crystal	system	method	remark	solution energy (taking up rock-salt BaO and giving off monoclinic HfO2) [eV per Ba]	magnitude of the change on doping in the vacuum-level step [eV]
vacuum-separated HfO2 (101) slab containing 6 cation planes and constructed from the tetragonal structure (space group P42/nmc)	indexed on a 3.6 × 3.6 × 5.2 Å cell, bare, doped with 1 Ba for Hf and 1 O vacancy per 45 Å² cell, dopants in the middle layers	r2SCAN+rVV10	not checked against measurements; includes the doped film's leaving its phase	0.181	0.12